Computed values

crystal, symmetry, method, remark, result
Zr2Ir2Zn, "Immm, orthorhombic", DFT (r2SCAN), -, formation enthalpy -0.79 eV/atom
PtAu2, "P-3m1, trigonal", DFT (r2SCAN), -, real part ε1 of the complex permittivity for 633 nm light -12; ε2 at 633 nm 16
ordered Sn0.25Ge0.75S, "Pm, monoclinic", r²SCAN+rVV10, -, electron effective mass at 19° from the normal to the ab plane 0.46 m_0; electron mass 19° off the a-axis 0.57 m_0; effective mass of electrons along the crystallographic b axis 1.3 m_0
Mn2Pd6Sb, "C2/m, monoclinic", DFT (r2SCAN), "metallic, and in good metals electrons carry most of the heat", "K/μ 3.48; longitudinal wave velocity 4.42 km s⁻¹; shear sound velocity 2.02 km s⁻¹; average sound velocity 2.27 km s⁻¹; Debye temperature θD 271 K; κL,min 0.75 W/(m K)"